When AlGaInO6Sc (space group Cm, No. 8) is calculated with DFT-PBEsol (remark: doubtful: the cell and its end members may not have kept one structure), the energy of mixing ΔE_mix (reference states: InGaAl2O6 and InGaSc2O6, both in space group Cm) is 39.99 meV/atom.